According to HSE03, the (110) face of AlCuCoIr in F-43m (4.1 Å thin film) (remark: doubtful: it includes the strain energy of another functional's geometry) has a surface formation energy of 1.68 J m-2.
According to PBEsol, the (100) face of Nb₆Ta in I4/mmm (6.5 Å thin film) (remark: doubtful: the cells may differ in a second way, such as a distortion that only some of them made, so their differences needn't come from the stated change) has a density of electronic states g(E) within roughly 0.2 eV on either side of the Fermi level of 1.326 states/eV per atom.
At the vdW-DF2 level, the (100) face of Pb₂Lu in I4/mmm (5.8 Å thin film) shows a WF of 3.04 eV.
According to HSE06, VMoS₃Te in P3m1 has a maximum site-projected spin moment of 1.224 μ_B.
According to LDA, substitutional Ca on the La site in Bi₅TiLa₃ in P6₃/mcm (1 in every 12 substituted) has a density of electronic states g(E) within roughly 0.4 eV on either side of the Fermi level of 0.398 states/eV per atom.
At the optPBE-vdW level, the (001) face of PdSc₃Ge₃ in C2/m (12.3 Å thin film) shows a density of electronic states g(E) within roughly 0.2 eV on either side of the Fermi level of 0.807 states/eV per atom.
At the AM05 level, AlInBP₃ in Pmn2₁ shows a computed largest Eg near the Fermi energy of 0.503 eV and a computed E_gap (HOMO-LUMO) of 0.503 eV.
According to r2SCAN, the (001) face of Au₂Ni₄Si₇ in C2/m (7.5 Å thin film) has a WF of 5.05 eV.
According to rMS-RPBEl, the (101) surface of HfTa2Al2 in P4/mbm (10.8 Å film) (remark: doubtful: it includes the strain energy of another functional's geometry) has a surface formation energy of 2.28 J m-2.
According to LDA, the (11-20) face of SnAuU in P6₃/mmc (10.0 Å thin film) has a WF of 4.16 eV.
At the rev-vdW-DF2 level, the (10-11) face of In₂Ni₂Mg₃ in R-3m (11.5 Å thin film) (remark: doubtful: it includes the strain energy of another functional's geometry) shows a surface formation energy of 1.00 J m-2.
According to r2SCAN, substitutional Se on the Sb site in famatinite Cu₃SbS₄ in I-42m (1 in every 4 substituted) has a density of electronic states g(E) within roughly 0.4 eV on either side of the Fermi level of 0.307 states/eV per atom.
According to PET-OMat-S (machine-learned potential), Co₃FeMn₂Sc₂C₂ in Fmmm has a B0 of 184 GPa.
At the HSE06 level, Al₂SSe₂ in Imm2 shows an enthalpy of formation of -1.05 eV atom⁻¹.
At the PET-OMat-S (machine-learned potential) level, GaZn₂Co₂ in P4/mbm shows a volume per atom of 13.5 Å3/atom.
At the LDA level, ZnTaTiC in R3m (remark: doubtful: it includes the strain energy of another functional's geometry) shows an enthalpy of formation of -0.48 eV atom⁻¹.